clean TiN(100) surface, reaction triazole → C2H2N3* + H* (by N-H scission, on the surface's metal atoms; triazole = 1,2,4-triazole), supercell area of 1.16 nm² by rev-vdW-DF2//r2SCAN+rVV10 (remark: not checked against measurements) => energy change of reaction from isolated reactants to adsorbed products -1.45 eV
clean (-111) facet of m-ZrO2, ligand transfer O* + CCl4 → O-CCl3* + Cl*, which hands Cl to a top Zr atom (originally bonded to 6 O), cell area 1.33 nm² by RPBE//r2SCAN+rVV10 (remark: not checked against measurements; the ligand ends on another atom) => energy of reaction, separated reactants to product -1.36 eV
the reaction CH2CCH2* → CH2CCH* + H* on Si-terminated MnP-type RhSi(011) (axes b < a < c) by RPBE//rev-vdW-DF2 (remark: not checked against measurements) => energy of reaction with all species adsorbed separately 0.46 eV
amorphous HfO2 with 6.7 OH/nm², reaction O-H* + Hf(NMe2)4 → O-Hf(NMe2)3* + HNMe2 (Hf(NMe2)4 = tetrakis(dimethylamido)hafnium) at a full inhibitor layer of ethanethiol (bound by EtSH + OH* → C2H5S* + H2O; 3.3 per nm²), less one molecule per cell,, supercell area of 1.19 nm² by rev-vdW-DF2//r2SCAN+rVV10 (remark: not checked against measurements; one patch of a glass that a learned potential made) => energy change of reaction from isolated reactants to adsorbed products -1.56 eV
*SiFI2 → *SiFI + *I on Mo3Si(110) (Si-terminated) by RPBE//rev-vdW-DF2 (remark: not checked against measurements) => energy of reaction with all species adsorbed separately 0.09 eV
amorphous Al2O3 with 7.2 OH/nm², reaction O-H* + Mo(MeCp)(CO)2(NO) → O-Mo(CO)2(NO)* + MeCpH (Mo(MeCp)(CO)2(NO) = dicarbonyl(methylcyclopentadienyl)(nitrosyl)molybdenum) at a full inhibitor layer of acetylacetone (enol) (bound by Hacac + OH* → C5H7O2* + H2O; 3.6 per nm²), supercell area of 1.11 nm² by HSE06-D3(BJ)//r2SCAN+rVV10 (remark: not checked against measurements; a surface atom is drawn up, over an unknown barrier; one patch of a glass that a learned potential made; the slab has a lower form) => energy change of reaction from isolated reactants to adsorbed products 2.12 eV, reaction energy from the separated reactants to the separated products 1.74 eV
non-crystalline SiCN hydrogenated to 39 at.% H (cell formula Si36N22C28H54), reaction Si-H + H2S → Si-SH + H2 of one molecule with one Si-H bond, at one 1.49 Å bond picked as typical, with the attacked Si bonded to H at 1.49, N at 1.73, N at 1.78 and C at 1.95 Å, and the leaving H to 1 Si by rev-vdW-DF2 on r2SCAN+rVV10 geometries (remark: the same calculation in r2SCAN+rVV10 missed its lab check on reaction energies; the glass is a bond-switching model) => ΔEr (free gas + empty glass → reacted glass + free gaseous byproduct, < 0 if favorable) -0.07 eV
SiO2 glass of ordinary density modelled by the bond-switching method, reaction Si-O + NH3 → Si-NH2 + H-O of one molecule with one Si-O bond, single 1.63 Å bond picked for low TS energy, attacked Si 4-fold coordinated by O, leaving O 2-fold coordinated by Si, bond angle at that O 131° by r2SCAN+rVV10 (remark: this method missed its lab check on reaction energies; the glass is a bond-switching model) => reaction energy relative to the gas-phase molecule and the pristine glass (negative = exothermic) -0.12 eV